Computed values

We ran r²SCAN+rVV10 with HSE06 band edges on an indium(101) coating on aluminum fluoride (11−20) and found that its Schottky barrier Φn is 0.88 eV.
When the aluminum nitride (0001)/yttrium monoselenide interface is calculated with r²SCAN with HSE06 band edges (remark: this method failed its lab check), the Schottky barrier Φn is 0.18 eV and the Schottky barrier Φp is 5.43 eV.
We ran r²SCAN+rVV10 with HSE06 band edges on orthorhombic Pd3S(110)/cubic copper vanadium selenide (110) (remark: this method failed a lab check: a barrier's change between two metals on one substrate) and found that its Schottky barrier Φn is 0.87 eV and its Schottky barrier Φp is 0.83 eV.
We ran r²SCAN with HSE06 band edges on the silicon(111)/molybdenum disilicide interface, with Sb segregation (remark: this method failed its lab check) and found that its Schottky barrier Φn is 0.47 eV and its Schottky barrier Φp is 0.65 eV.
We ran r²SCAN+rVV10 with HSE06 band edges on Fm-3m Pt(100) on Fm-3m AgBr(100) (remark: this method failed a lab check: a barrier's change between two metals on one substrate) and found that its Schottky barrier Φn is 1.32 eV and its Schottky barrier Φp is 0.63 eV.
When Mg0.8Ti0.2O0.87N0.22 deposited on gallium antimonide is calculated with r²SCAN with hybrid band edges (remark: a learned potential made the glass; this method failed its lab check), the CBO (insulator relative to the semiconductor) is 1.686 eV and the VBO (semiconductor relative to the insulator) is 2.619 eV.
When hexagonal LiPd(10-11)/tetragonal tristrontium silicate (110) is calculated with r²SCAN+rVV10 with HSE06 band edges (remark: this method failed a lab check: a barrier's change between two metals on one substrate), the Schottky barrier Φn is 2.25 eV and the Schottky barrier Φp is 3.36 eV.
We ran r²SCAN with HSE06 band edges on Ti3Cu4 on CdS(000-1) (remark: this method failed its lab check) and found that its Schottky barrier Φn is 0.32 eV and its Schottky barrier Φp is 1.84 eV.